At the GGA-PBE level, Hf3ZrO8 (space group Pmm2) shows an effective mass of electrons of 0.91 m0.
According to optB88-vdW, the tantalum niobium oxide TaNbO<sub>5</sub> (space group P2<sub>1</sub>/m) (applied [001]–[010] shear of +2.25%) has an effective mass of electrons of 0.60 m0.
According to GGA-PBEsol, CdZnAl4O8 (space group Cm) has an effective mass of electrons of 0.34 m0.
At the LDA level, the strontium titanium tin oxide Sr<sub>2</sub>TiSnO<sub>6</sub> (space group Pmm2) shows an effective mass of electrons of 1.16 m0.
According to PBE+D3+SOC, the silver copper iodide AgCu<sub>5</sub>I<sub>6</sub> (space group Pm) (+0.75% axial strain in the [010] direction) has an effective mass of electrons of 0.16 m0.
According to PBEsol+D3, InSbSe3 (space group R3m) (-1.5% biaxial strain in the (0001) plane) (remark: doubtful) has an effective mass of electrons of 0.20 m0.
According to GGA-PBEsol, Mg1 S3 Se2 Zn4 (space group R3m) (-0.8% isotropic strain within the (0001) plane) has an effective mass of electrons of 0.15 m0.
At the r2SCAN+rVV10 level, the tin magnesium sulfide SnMgS<sub>2</sub> (space group P4mm) shows an effective mass of electrons of 0.39 m0.